DFT results

| compound | case | functional | remark | C 1s core ionization energy (relative to the vacuum level of the surface with no adsorbate, calibrated using one experimental peak) [eV] |
|---|---|---|---|---|
| surface-hydroxylated m-HfO2(-111) (2.3 OH_t and 2.3 OH_br per nm²) | C atom (in C8H18HfO2; bonded to 3 H and C; one of 6 alike) of the adsorbed product of the step O-H* + O-Hf(OtBu)3* → (O)2Hf(OtBu)2* + tBuOH (earlier: Hf(OtBu)4 binds at O-H and loses OtBu as tBuOH), adsorbed at an areal density of 0.76/nm² | HSE06 ΔSCF on r²SCAN+rVV10 geometries | its lab check passed, but had no case like this; the product may have lower forms | 289.69 |